DFT results

We ran PET-MAD-S 1.6 (machine-learned potential) on SrLaAuSi3 (Amm2) and found that its formation energy is -0.73 eV/atom. We ran DFT (PBE) on RuCo (R-3m) (remark: doubtful: it includes the strain energy of another functional's geometry) and found that its formation energy is 0.21 eV/atom. When Pd5PbGa (R3m) is calculated with DFT (PBEsol), the formation energy is -0.26 eV/atom. We ran PET-OMat-S (machine-learned potential) on ordered IrNiGe0.5Si0.5 (P3m1) and found that its formation energy is -0.29 eV/atom. When monoclinic HfO2 (P2_1/c) is calculated with MS2 (remark: doubtful: it includes the strain energy of another functional's geometry), the formation energy is -3.53 eV/atom. Experiment gives it a formation enthalpy of -1144.7 kJ/mol (monoclinic, 298 K). We ran SCAN on BaTiIr6Si4 (P6/mmm) (remark: doubtful: it includes the strain energy of another functional's geometry) and found that its formation energy is -0.58 eV/atom. We ran DFT (PBE) on TaAs2 (C2/m) and found that its formation energy is -0.48 eV/atom. We ran DFT (PBEsol) on Ta3Hf3C2N (P3) and found that its formation energy is -0.82 eV/atom. We ran DFT (PBEsol) on Ba2FeWO6 double perovskite (Fm-3m) and found that its formation energy is -2.49 eV/atom. When Pd3Zn3SnGe (Pm) is calculated with DFT (PBEsol), the formation energy is -0.34 eV/atom. We ran SevenNet-l3i5+D3(BJ) (machine-learned potential) on NaBiTi2O6 (P4mm) and found that its formation energy is -2.48 eV/atom. We ran r2SCAN meta-GGA on CaSrSn2O6 (Fm-3m) and found that its formation energy is -2.42 eV/atom. When Ba2MgIrO6 (Fm-3m) is calculated with MACE-MPA-0 (machine-learned potential) (remark: not the ground state), the formation energy is -2.19 eV/atom. When Ge2Ga2Te5 (P-3m1) is calculated with rev-vdW-DF2, the formation energy is -0.13 eV/atom. We ran DFT (PBE) on CoNi2Si6 (P-3m1) (remark: doubtful: it includes the strain energy of another functional's geometry) and found that its formation energy is -0.37 eV/atom. When Ta2Ru2PtCo3 (C2/m) is calculated with MACE-MPA-0 (machine-learned potential), the formation energy is -0.28 eV/atom. We ran MACE-MPA-0 (machine-learned potential) on RuNiCuAl3 (P3m1) and found that its formation energy is -0.54 eV/atom. We ran DFT (PBE) on Au3Ag2Cu2Al2 (P3m1) (remark: doubtful: it includes the strain energy of another functional's geometry) and found that its formation energy is -0.13 eV/atom. When spinel Lu2CdS4 is calculated with RPBE (remark: doubtful: it includes the strain energy of another functional's geometry), the formation energy is -1.57 eV/atom. We ran DFT-LDA on δ′-NbN (P63/mmc) and found that its formation energy is -1.44 eV/atom. As measured, NbN (phase not stated) has a formation enthalpy of -56.2 kcal/mol, or -1.22 eV/atom (298 K). We ran DFT (PBE) on BaSrHfTiO6 (Pmm2) and found that its formation energy is -3.26 eV/atom. When Cu3Co (Fm-3m) is calculated with r2SCAN meta-GGA (remark: not the ground state), the formation energy is 0.15 eV/atom. We ran r2SCAN meta-GGA on W2PtNi (Pmmm) and found that its formation energy is -0.03 eV/atom. We ran DFT (PBE) on zinc-blende HfC (F-43m) and found that its formation energy is -0.36 eV/atom. Measurements on HfC (B1, Fm-3m) find a formation enthalpy of -230.3 kJ/mol (298 K).